Computed values

Crystal & Symmetry & Functional & Mean separation ⟨d⟩ between hafnium and its 6 closest neighbors [Å] \\
\hline
monoclinic HfZrSSe$_3$ & #6 & r2SCAN+D3(BJ) & 2.641 \\